DFT results

| compound | symmetry | theory | cell volume per atom [Å3/atom] |
|---|---|---|---|
| Lu3CuO6 | P-1 | MACE-MPA-0 (machine-learned potential) | 12.3 |